Calculated properties

Calculations on Li3Mn3Ti2O10 (P-1) with r2SCAN+U yield a Néel temperature T_N of 56 K, a magnetic transition temperature from mean-field theory (MFT) of 166 K, a Curie–Weiss temperature of 52 K, a magnon energy bandwidth of 34 meV and a highest magnon speed of 3.8 km s⁻¹. Calculations on RbCeSn2Cl8 (C2/m) with r2SCAN+U yield an atomic volume of 34.7 Å3/atom. With r2SCAN+U, we obtain for BiGaCrO5 (C2/c) a theoretical band gap E_g of 0.00 eV. Calculations on Sc5Ni2Ir (I4/mcm) with r²SCAN yield an intraband plasma frequency of 2.11 eV, a v_F,rms of 1.76 ×10⁵ m/s, an electrical resistivity times electron MFP of 22.4 ×10⁻¹⁶ Ω m², an ω_p,min of 1.76 eV, a highest plasma frequency ω_p in any direction of 2.27 eV and an electrical resistivity times electron mean free path (ρ·λ) for transport along the best axis of 20.6 ×10⁻¹⁶ Ω m². Calculations on LaNi3Al9 (R32) with r²SCAN yield a mean interband ε″ (800–2500 nm) of 20. Calculations on Ba3Fe2PtO9 (P6_3mc) with HSE06 yield a max abs(m) in Fe atomic spheres of 3.86 Bohr magnetons, a max abs(m) in O atomic spheres of 0.13 Bohr magnetons and a max abs(m) in Pt atomic spheres of 0.11 Bohr magnetons. With r²SCAN, we obtain for Hf3Fe2Zn3 (P-62m) a shortest Fe–Zn bond length of 2.60 angstrom and a shortest Hf–Fe bond length of 2.66 angstrom. Calculations on NaPaSe2 (R-3m) with r2SCAN+rVV10 yield a wavelength at the reflectance minimum of 530 nm and a reflectance at the local minimum of the reflection spectrum of 12 %. Calculations on Ni7Pt5 (Pmmm) with r²SCAN yield a Bader volume averaged over Ni sites of 10.3 Å³. With r²SCAN, we obtain for Ag7Ge (Fm-3m) a D(E_F) of 0.27 per eV per atom. With HSE06, we obtain for Ba3As2S7 (C2/c) a theoretical minimum direct band gap of 3.03 eV and a theoretical E_gap with SO coupling of 2.98 eV. With r2SCAN+rVV10, we obtain for C16H16N4O (P-1) an electron effective mass m* of 7.60 m0. With r2SCAN + spin-orbit coupling, we obtain for NaCuGa2Se4 (I-4) a Δ_SO of 0.13 eV, a spin-orbit-induced spin splitting in the valence band of 19 meV, a linear-in-k valence-band spin-splitting parameter of 0.21 eV Å, a SOC-induced conduction-band spin splitting of 0.00 meV and a spin-splitting coefficient α for conduction electrons of 0.07 eV Å. Calculations on Cu5Zn4Ga (P4/mmm) with r²SCAN yield a real part of the dielectric constant at a wavelength of 633 nm of -8.0 and an optical dielectric constant (imaginary part, 633 nm) of 8.6. With HSE06, we obtain for Ba3Hf2S7 (Cmmm) a theoretical band gap E_g of 1.41 eV. Calculations on Ni3MoTe4 (P-43m) with r²SCAN yield a Bader volume averaged over Ni sites of 15.2 Å³, a Bader volume averaged over Mo sites of 16.5 Å³ and a Bader volume averaged over Te sites of 31.8 Å³. Calculations on Pd8InSn2 (C2/m) with r²SCAN yield an absorptive part of the interband relative permittivity at 3 eV of 9.8 and an absorptive part of the interband relative permittivity at 5 eV of 6.1. With r²SCAN, we obtain for Ni5InTe (P4/mmm) a D(E_F) of 0.59 per eV per atom. Calculations on Pd2OCl2 (I41/amd) with r²SCAN yield a Bader volume averaged over Pd sites of 18.1 Å³, a Bader volume averaged over O sites of 9.4 Å³ and a Bader volume averaged over Cl sites of 27.3 Å³. Calculations on Sc4CoNi2Cu (R-3m) with r²SCAN yield a K_0 of 104 GPa. Calculations on Tl2PbPo2 (R-3m) with r2SCAN+rVV10 yield a m_n* parallel to the (001) plane of 0.19 m0 and a conduction-band effective mass along c of 0.15 m0. Calculations on BaRhZnIn (R3m) with r²SCAN yield a magnitude of the In quadrupole coupling constant of 9.90 MHz and a max. NQR freq. (In) of 1.65 MHz. Calculations on olivine-type NaLuSiO4 with r²SCAN yield a hole effective mass along the b axis of 2.3 m0, a hole effective mass along [100] of 7.1 m0 and a m_h* (∥ c) of 9.9 m0. Calculations on HfNi2B2 (I4/mmm) with r²SCAN yield a theoretical E_gap with SO coupling of 0.00 eV. With r²SCAN, we obtain for NbVCoPt (Pmmm) a ΔE_f of -0.35 eV per atom. With r²SCAN, we obtain for SrY2In3 (P4/mmm) an intraband plasma frequency of 3.56 eV, a v_F,rms of 4.73 ×10⁵ m/s, an electrical resistivity times electron MFP of 21.2 ×10⁻¹⁶ Ω m², an ω_p,min of 2.21 eV, a highest plasma frequency ω_p in any direction of 4.07 eV and an electrical resistivity times electron mean free path (ρ·λ) for transport along the best axis of 16.6 ×10⁻¹⁶ Ω m². Calculations on C12H13CdCl2N5 (P-1) with r2SCAN+rVV10 yield a ratio of bulk to shear moduli (K/G) of 2.33, a longitudinal elastic wave velocity (v_l) of 3.60 km s⁻¹, a shear sound velocity of 1.88 km s⁻¹, a Debye velocity of 2.11 km s⁻¹, a Debye temperature θ_D of 286 K and a minimum lattice thermal conductivity of 0.86 W/(m·K). With r²SCAN, we obtain for Ag9In2Bi (P4/mmm) an atomic volume of 19.1 Å3/atom. Calculations on Ca8Ir2In (C2) with r²SCAN yield a ΔE_f of -0.31 eV per atom. With r²SCAN, we obtain for Ca3Cu3Si (C2/m) a D(E_F) of 0.45 per eV per atom. With r2SCAN+rVV10, we obtain for Lu4Po3S4 (C2/m) an atomic volume of 26.6 Å3/atom. Calculations on Zr4CuAl (I422) with r²SCAN yield a shortest Cu–Al bond length of 2.44 angstrom and a shortest Zr–Cu bond length of 2.92 angstrom.